DFT results

La2(CN2)3 (R-3c) / r²SCAN / V_zz(La) 2.40 ×10²¹ V/m² / asymmetry parameter η of the La EFG tensor 0.00 / magnitude of the La quadrupole coupling constant 12.0 MHz / highest nuclear quadrupole resonance frequency of lanthanum 2.56 MHz / V_zz(C) -4.07 ×10²¹ V/m² / asymmetry parameter η of the C EFG tensor 0.07
C2H3CuN4 (P21/c) / r²SCAN+rVV10 shifted to the HSE06 gap / refractive index at 589 nm for light polarized almost perpendicular to the bc plane 1.71 / 589 nm refractive index for polarization 8° off the c-axis 2.00 / n_b(589 nm) 2.01
BaThSb2 (R-3m) / r²SCAN+rVV10 shifted to the HSE06 gap / index of refraction at 589 nm for light polarized perpendicular to the c-axis 3.40 / refractive index at 589 nm for light polarized along c 3.13
CoNi (C2/m) / r²SCAN / width of the energy range where the principal components of Re ε differ in sign 0.00 eV / interband ε_2 averaged over 800–2500 nm 39
Sn4Sb3Te (Cmmm) / r²SCAN+rVV10 (remark: metallic, and in good metals electrons carry most of the heat) / B/G 2.04 / longitudinal speed of sound 3.70 km s⁻¹ / shear-wave speed c_s 2.02 km s⁻¹ / Debye sound velocity v_D 2.25 km s⁻¹ / Debye temperature θ_D 218 K / glass limit of κ_lat 0.46 W m⁻¹ K⁻¹
Ba2ThHfO6 (I4/m) / r²SCAN / conduction-band effective mass 0.89 m_0
Hf4TaZn3 (P4/mmm) / r²SCAN / modulus of elasticity in shear 44.4 GPa / modulus of elasticity 120 GPa / Poisson's ratio ν 0.35 / crystal density 12.3 g/cm^3 / bulk modulus −V(∂P/∂V) 129 GPa / universal anisotropy index A^U 4.5
Ag2In2TeSe3 (C2) / r²SCAN+rVV10 / second-order elastic constant C11 67.7 GPa / second-order elastic constant C12 45.0 GPa / second-order elastic constant C13 40.0 GPa / second-order elastic constant C22 59.8 GPa / second-order elastic constant C23 46.2 GPa / second-order elastic constant C33 67.6 GPa
MgFeBr4 (C2/m) / HSE06 / maximum absolute site-projected moment within Fe spheres 3.65 μ_B
BaLa4Ti4O15 (P3c1) / r²SCAN / B_0 152 GPa
Cs3Cm(PO4)2 (P-3m1) / r²SCAN / E_form -2.72 eV/atom
C8H8Cl2O4S (P-1) / r²SCAN+rVV10 / second-order elastic constant C24 -8.4 GPa / second-order elastic constant C25 -0.6 GPa / second-order elastic constant C26 -2.2 GPa / second-order elastic constant C34 -3.5 GPa / second-order elastic constant C35 -1.2 GPa / second-order elastic constant C36 0.2 GPa
La2MgCu4Al3 (P-4m2) / r²SCAN / optical reflectivity R at 450 nm 55 % / optical reflectivity R at 550 nm 54 % / optical reflectivity R at 633 nm 58 % / optical reflectivity R at 650 nm 59 %
BaCaMnTe3 (Cmcm) / r²SCAN+rVV10 / second-order elastic constant C11 66.5 GPa / second-order elastic constant C12 26.6 GPa / second-order elastic constant C13 14.8 GPa / second-order elastic constant C22 49.4 GPa / second-order elastic constant C23 15.7 GPa / second-order elastic constant C33 51.5 GPa
LiY4ZnAl2 (R-3m) / r²SCAN / interband part of Im ε(ω) at a photon energy of 0.5 eV 23 / interband part of Im ε(ω) at a photon energy of 0.75 eV 46 / interband part of Im ε(ω) at a photon energy of 1 eV 20 / interband part of Im ε(ω) at a photon energy of 1.25 eV 20 / interband part of Im ε(ω) at a photon energy of 1.5 eV 20 / interband part of Im ε(ω) at a photon energy of 2 eV 21
Zr2CoPd (C2/m) / r²SCAN / D(E_F) 0.51 per eV per atom